Formula  Symmetry  System  Functional  Calculated band gap [eV]
Ti3TaW4  Cmm2, #35  (010) face, film 9.0 angstroms in thickness  hybrid DFT (HSE06)  0.00
MnFe7  I4/mmm, #139  (100) face, film 5.9 angstroms in thickness  HISS  0.00
InAl2AsSb2  Imm2, #44  (010) face, film 12.9 angstroms in thickness  TASK  1.47
ScHf3Pt2  Pmc21, #26  -  DFT-PBEsol  0.00
ScTi3In3  P63/m, #176  (0001) face, film 11.7 angstroms in thickness  HISS  0.00
NbWMo  -  (110) film, approximately 8 Å in thickness, {10-10}-oriented with respect to the parent hexagonal axes  hybrid DFT (HSE06)  0.00
In2TaNbO8  P2, #3  -  hybrid DFT (HSE06)  5.02
Y6Au5Sn  Cmmm, #65  (010) face, film 7.6 angstroms in thickness  HISS  0.00
ZrMoS2Te2  Cm  sheet, 1 layer  rVV10  0.00
Hf2Zr2Nb3N7  C2/m, #12  -  hybrid DFT (HSE06)  0.00
Mo2Rh2Pt5  C2/m, #12  (100) face, film 12.4 angstroms in thickness  DFT (r2SCAN)  0.00
LiRuO3  P21/m, #11  -  HSE12s  0.00